Calculated properties

tetragonal ZrCuSiAs [#129], r2SCAN structure by DFT-HSE06 -> ballistic conductance per area (across the (001) plane) 0.128 ×10¹⁵ S/m², ballistic conductance per area (across the (100) plane) 0.283 ×10¹⁵ S/m², ballistic conductance per area (across the (110) plane) 0.249 ×10¹⁵ S/m², ballistic conductance per area (across the (101) plane) 0.270 ×10¹⁵ S/m², ballistic conductance per area (across the (111) plane) 0.244 ×10¹⁵ S/m²
the first intermediate in the aqueous cleavage of the Sn-N bond of Sn(OH)3-NHSn(OH)3 (a cluster model of the oxidised surface of a nitride of Sn) by HF2⁻, 3 further explicit waters, etchant at 1 mol/L, a path on which the metal first binds the new group; at this point: with the bond whole and a new group other than water on the metal by B3LYP-D4/C-PCM -> Sn-N distance (bond to the leaving group) 2.196 Å, Sn-F distance (new bond) 2.036 Å, angle between the new bond and the bond to the leaving group 172 degrees
W (110), bare, 1,2,4-triazole adsorbed, 1.13 nm² cell by r2SCAN+rVV10 -> shortest distance from the molecule's N to the surface's W 2.11 Å, shortest distance from the molecule's C to the surface's W 2.38 Å, elongation of the molecule's most stretched C-N bond on adsorption 11 %, net Bader charge of the adsorbed molecule -1.19 e
non-crystalline Al<sub>2</sub>O<sub>3</sub> with 7.2 surface OH groups per square nanometer, reaction O-H* + SiMe3(NMe2) → O-SiMe3* + HNMe2 (SiMe3(NMe2) = (dimethylamino)trimethylsilane), 1.11 nm² cell by rev-vdW-DF2//r2SCAN+rVV10 (remark: r2SCAN+rVV10 missed its lab check on barriers; a higher saddle may lie on the way; one patch of a glass that a learned potential made; the saddle may be that of another motion; the slab has a lower form) -> activation barrier (from the adsorbed state) 0.74 eV, transition-state energy (relative to the separated reactants) -0.30 eV
monoclinic IGZO (InGaZnO<sub>4</sub>) [#10], Sn<sub>Ga</sub>-Li<sub>Zn</sub> associate, Ga and Zn ordered in rows, charge 0 by DFT-r2SCAN (remark: such values missed their lab check, which had only other elements) -> initial-state Ga 2p binding-energy shift from the perfect crystal (one atom 2.8 Å from the defect's centre) 0.14 eV, initial-state Ga 2p binding-energy shift from the perfect crystal (one atom 2.9 Å from the defect's centre) -0.10 eV, initial-state Zn 2p binding-energy shift from the perfect crystal (one atom 2.9 Å from the defect's centre, the lower in value of 2 sorts there) -0.08 eV, initial-state Zn 2p binding-energy shift from the perfect crystal (one atom 2.9 Å from the defect's centre, the higher in value of 2 sorts there) 0.16 eV, initial-state Zn 2p binding-energy shift from the perfect crystal (one atom 4.3 Å from the defect's centre) -0.12 eV, initial-state Ga 2p binding-energy shift from the perfect crystal (one atom 4.3 Å from the defect's centre) -0.17 eV
monoclinic (P21/c) Hf0.5Zr0.5O2 with Ni on 9.38% of the cation sites and compensating vacancies on 4.69% of the O sites, stress-free, one quasi-random Zr15Hf14Ni3O61 cell by r2SCAN+rVV10 -> effective coordination number of Ni 5.1, mean bond length of Ni 2.055 Å, effective coordination number of Hf 6.5, mean bond length of Hf 2.117 Å, effective coordination number of Zr 6.4, mean bond length of Zr 2.124 Å
bare TiN(100), reaction MoO2Cl2 → MoO2Cl* + Cl*, 1.16 nm² cell by RPBE//r2SCAN+rVV10 (remark: r2SCAN+rVV10 missed its lab check on barriers) -> activation barrier (from the adsorbed state) 0.84 eV, transition-state energy (relative to the separated reactants) -1.60 eV
the reaction C2H5* + O* → C2H4* + OH* on Ir(111) by r2SCAN+rVV10//rev-vdW-DF2 (remark: not checked against measurements) -> reaction energy (each species adsorbed separately) -0.09 eV
HfZrO4 [Pc], La on Zr's site, an ordered alloy, in its lowest form at each charge by DFT-r2SCAN (remark: not checked against measurements) -> lowest principal value of the elastic dipole (positive if it expands the crystal) (charge -1, Fermi level at the valence band top) 14.1 eV, middle principal value of the elastic dipole (positive if it expands the crystal) (charge -1, Fermi level at the valence band top) 18.0 eV, highest principal value of the elastic dipole (positive if it expands the crystal) (charge -1, Fermi level at the valence band top) 23.9 eV
isolated system of one neutral molybdenum atom and one neutral mercury atom, lowest electronic state found, head-on collision, by centre-of-mass energy by scalar-relativistic CCSD(T) (remark: not checked against measurements) -> distance of closest approach (at 1 eV) 2.339 Å, distance of closest approach (at 3 eV) 2.127 Å, distance of closest approach (at 10 eV) 1.843 Å, distance of closest approach (at 30 eV) 1.550 Å, distance of closest approach (at 100 eV) 1.234 Å, distance of closest approach (at 300 eV) 0.981 Å
Ga<sub>2</sub>Se<sub>3</sub> monolayer in the α-In<sub>2</sub>Se<sub>3</sub> structural family, uniform polarization reversal at fixed lattice, starting with the fourfold metal below and sixfold above, s is the path length over all atoms by r2SCAN+rVV10 (remark: not checked against measurements) -> height of the middle anion above the metals' mean at s = 2.31 Å 0.06 Å, height of the middle anion above the metals' mean at s = 2.58 Å 0.00 Å
cubic Al<sub>3</sub>Lu [#221], Lu<sub>i</sub> by RPBE + transition-state theory with r2SCAN vibrations (remark: the same calculation in r2SCAN missed its lab check on diffusion in compounds; its lowest form is Lu on Al's site plus Al interstitial; a lower path may exist) -> log10 of the defect's own diffusion coefficient in cm²/s at 300 °C -7.9